Calculated properties

amorphous InGaZnO4, In atom (with a share of the trapped electrons; neighbours O at 2.09, 2.21, 2.28 and 2.36 Å; nearest metal Zn at 2.52 Å; 2.92 Å from the defect) at interstitial H (charge -1; as a hydroxyl; nearest metals Zn at 2.6 Å, Ga at 2.7 Å, In at 2.7 Å, Zn at 2.8 Å and Ga at 2.8 Å); LAK on r²SCAN geometries (remark: such values missed their lab check, which had only other elements; a learned potential made the glass; metals trap two of the electrons, and in HSE06 such forms are almost never as stable as charge +1); quadrupole coupling C_Q of ¹¹⁵In -362 MHz; field-gradient asymmetry η 0.35